Simulation summary

According to DFT (r2SCAN), a (11$\bar{2}$0) slab of La$_4$N$_2$O (approximately 9 Å thick, indexed in the ordered unit cell, with Gd on the outermost La sites) (remark: doubtful: the cell isn't fully relaxed) has a total magnetic moment per atom of 1.6 Bohr magnetons per atom. At the hybrid DFT (HSE06) level, the neutral Ge vacancy (site 1 of 2) in Ge$_2$HfO$_8$Si (Pm, #6) (cell size N$_{atoms}$ = 48) shows a calculated largest gap near E$_F$ of 2.212 eV, a calculated E$_{LUMO}$ − E$_{HOMO}$ of 0.192 eV, a total spin moment per cell of 4 Bohr magnetons and a largest local magnetic moment (spin contribution) of 0.722 Bohr magnetons. According to DFT (PBEsol), the neutral Sn vacancy in RuSn$_2$Zr$_6$ (P$\bar{6}$2m, #189) (27 atoms per supercell, pure elements as reference) has a defect formation enthalpy ΔH$_f$ of 3.6 eV. At the hybrid DFT (HSE06) level, a 4H-Ag(10$\bar{1}$1) slab (P6$_3$/mmc, #194) (film 9.0 angstroms in thickness) (remark: doubtful) shows an electron work function of 4.3 eV. Measurements on Ag (phase not stated) find a work function of 4.3 eV (average of many determinations). According to DFT (PBEsol), an AlCaCu$_2$(11$\bar{2}$0) slab (R3m, #160) (film 6.3 angstroms in thickness) has an electron work function of 3.6 eV. At the hybrid DFT (HSE06) level, an In$_2$Pt(101) slab (I4/mcm, #140) (film 10.6 angstroms in thickness) (remark: doubtful: it includes the strain energy of another functional's geometry) shows a surface energy γ of 0.8 J m⁻². At the r2SCAN+D3(BJ)-ATM level, MgPd$_2$Zr (Fm$\bar{3}$m, #225) shows an enthalpy of formation of -0.7 eV atom⁻¹. At the DFT (LDA) level, a (010) slab of IrTe$_5$ (thickness ~8 Å, Se replacing the outermost Te atoms) shows an electron work function of 5.2 eV.